Calculated properties

According to r2SCAN ΔSCF on HSE06 geometries, an N atom (bonded to 1 Ge at 1.78 Å and 3 Ga at 2.04 to 2.06 Å; bonded to the added Ge; 1.3 Å into the GaN from the interface at the Ga face (0001) of GaN) at a Ga dangling bond (backed by three N) with Ge in place of the Ga (charge +2; 1.2 Å into the GaN from the interface at the Ga face (0001) of GaN) in a stack of polar-oriented GaN with SiO2 overlayers (remark: atoms' shifts narrowly missed their lab check; one small model of the interface) has a core-level N 1s binding-energy shift (relative to the same atom without the defect) of 1.97 eV.
According to LAK ΔSCF on r2SCAN geometries, the metal atom (of those within 4 Å) whose 1s level changes most at interstitial H (charge +1) in amorphous indium gallium zinc oxide with an atomic ratio of In:Ga:Zn = 3:2:1 (remark: not checked against measurements; a learned potential made the glass; some sites include a lasting rearrangement of the glass) has a scatter (1σ) of the core-level Ga 2p binding-energy shift (over 16 sites where that is Ga) of 0.24 eV, a scatter (1σ) of the core-level In 3d binding-energy shift (over 12 sites where that is In) of 0.27 eV and a scatter (1σ) of the core-level Zn 2p binding-energy shift (over 4 sites where that is Zn) of 0.21 eV.
According to RPBE ΔSCF on r2SCAN+rVV10 geometries, an S atom (bonded to H and C, and to Ta of the surface) of intact adsorbed MeSH on clean c-TaN(100) with a distorted structure (coverage 0.65 per nm²) (remark: its lab check passed, but had no case like this; the thin slab distorts; the surface is metastable, as it has a lower form; the slab is probably too thin, so it may be 0.4 eV off) has a core-level S 2p3/2 binding energy (from the Fermi level, calibrated to one measured line) of 164.32 eV.
According to PBEsol on HSE06 geometries, a substitutional vanadium impurity at the La site in hexagonal lanthanum sesquioxide (charge 0, spin 1, about C3v symmetry, nucleus: V with 4 O at 1.91 to 1.97 Å, part of the defect and with the most spin) (remark: transition-metal guests' couplings missed their lab check; the orbital term is left out, and may be large) has an isotropic ⁵¹V hyperfine coupling a of -107 MHz and an axial ⁵¹V hyperfine coupling b (A∥ = a + 2b) of 45.4 MHz.
At the PBEsol on r2SCAN geometries level, In-for-Ru substitution in amorphous Ru50Ti50 (mean over sites) (remark: the same calculation in r2SCAN missed its lab check; a learned potential made the glass; some hops end in hardly any well; sites were chosen for an easy hop of the host's atom) shows an activation energy of the vacancy hop relative to Ru's own (barrier difference less binding) of -0.59 eV.
At the ωB97M-V//ωB97X-D3(BJ) level, the reactant complex of the gas-phase abstraction Ga(CH3)3 + F → Ga(CH2)(CH3)2 + HF (doublet) (remark: not checked against measurements) shows an enthalpy at 298 K relative to the separated reactants of -271.0 kJ/mol.
At the HSE06 on r2SCAN geometries level, an In atom (bonded to 5 O; 2.46 Å from the defect) at interstitial H (charge -1; as H on metal; nearest metals In at 1.8 Å, In at 2.2 Å, In at 2.5 Å, Ga at 3.0 Å and Ga at 3.2 Å) in a-InGaO (In:Ga = 1:1) (remark: such values missed their lab check, which had only other elements; a learned potential made the glass; usually not the lowest form at this charge) shows a quadrupole coupling C_Q of ¹¹⁵In of -266 MHz.
According to RPBE on rescaled r2SCAN geometries, a free-standing [110] NW (diameter 1.58 nm) of titanium(III) nitride in Fm-3m (62 atoms per repeat, as Ti31N31) (remark: not checked against measurements) has an excess energy over the bulk crystal (0 K) of 0.334 eV/atom and an excess energy per nominal surface area (0 K) of 2.19 J/m².
According to HSE06, an As vacancy near the interface of Al2O3 on Ga-terminated GaAs(001) (4.7 Å into the GaAs from interface 1, the upper cation-terminated (001) face of GaAs against Al2O3, at a site bonded to 4 Ga, Fermi level at the VBM of GaAs, against grey As) (remark: one site in one model; the defect moves or rebonds away from this site; not checked against measurements) has a formation energy (charge -2) of 5.53 eV and a formation energy (charge -3) of 6.24 eV.
At the r2SCAN level, vacancy-assisted In migration in ruthenium monosilicide in Pm-3m (on Si's site, paired with a vacancy of Si) (remark: not checked against measurements; activation energies built on it missed their lab check) shows a migration barrier (in all three dimensions) of 2.44 eV and a top of the highest hop in which the guest moves (above the lowest guest-vacancy pair) of 2.44 eV.
At the r2SCAN level, a Ga atom (bonded to 4 O; 3.44 Å from the defect) at interstitial H (charge -1; as a hydroxyl; nearest metals Ga at 2.3 Å, Zn at 2.4 Å, In at 3.0 Å, Ga at 3.1 Å and In at 3.1 Å) in amorphous indium gallium zinc oxide with an atomic ratio of In:Ga:Zn = 1:1:2 (remark: such values missed their lab check; a learned potential made the glass; it may ionize in a larger cell; metals trap two of the electrons, and in HSE06 such forms are almost never as stable as charge +1) shows a quadrupole coupling C_Q of ⁷¹Ga of 13.9 MHz and a field-gradient asymmetry η of 0.88.
According to RPBE on rescaled r2SCAN geometries, an excess carbon atom in a-Ti35Si22N43 (in one cell, at the highest saddle of the easiest endless path, with nearby atoms Si 1.87, Ti 1.97, Ti 1.98 Å away, without zero-point energy) (remark: not checked against measurements; a cell of the glass isn't fully settled; the settled glass's own saddles weren't calculated, which makes the barrier unsure; for H in metallic glasses such barriers are mostly above the measured ones; a learned potential made the glass) has an activation energy of permeation (per atom, from diamond) of 2.14 eV.
According to r2SCAN, the 12 O atoms (those within 4 Å of the defect) at an O vacancy (charge +2; the missing O was bonded to 1 In, 1 Ga and 2 Zn; nearest metals Zn at 2.1 Å, Zn at 2.3 Å, In at 2.4 Å, Ga at 2.4 Å and Zn at 3.3 Å) in amorphous indium gallium zinc oxide with an atomic ratio of In:Ga:Zn = 2:1:3 (remark: not checked against measurements; a learned potential made the glass; without the cell's charged background, about 0.2 eV higher per unit of positive charge) has a mean initial-state O 1s binding-energy shift (relative to the same atoms without the defect) of 0.43 eV.
At the HSE06 level, a complex of a substitutional Ta impurity at the Zr site and a substitutional C impurity at the O site in monoclinic zirconium(IV) oxide (charge 0, spin 1/2, on the O site with 4 Zr at a mean 2.21 Å, about C1 symmetry, nucleus: Zr with 6 O at 2.04 to 2.31 Å and 1 C at 2.25 Å, 2.25 Å from the atom with the most spin) (remark: this charge is never the stable one) shows a net spin on the atom (in its Voronoi cell) of 0.028 electrons, a net s spin on the atom (in its PAW sphere) of 0.005 electrons, a net p spin on the atom (in its PAW sphere) of 0.003 electrons, a net d spin on the atom (in its PAW sphere) of 0.012 electrons and a net f spin on the atom (in its PAW sphere) of 0.001 electrons.
At the HSE06 level, a substitutional Ag impurity at the Al site in alpha-aluminum(III) oxide in R-3c (net spin 1 μB at charge +1 and 2 μB at charge 0) shows a transition level above valence band (+1/0) of 1.39 eV and a transition level below conduction band (+1/0) of 6.72 eV.
At the PBEsol on HSE06 geometries level, a complex of a substitutional Se dopant and a substitutional Ge dopant in elemental silicon (charge +1, spin 1/2, about C3v symmetry, nucleus: Ge with 3 Si at 2.37 to 2.38 Å and 1 Se at 2.66 Å, part of the defect and with the most spin) (remark: probably depends on the cell's size; the isotropic part lacks core polarization) shows an isotropic ⁷³Ge hyperfine coupling a of -4.98 MHz and an axial ⁷³Ge hyperfine coupling b (A∥ = a + 2b) of -5.63 MHz.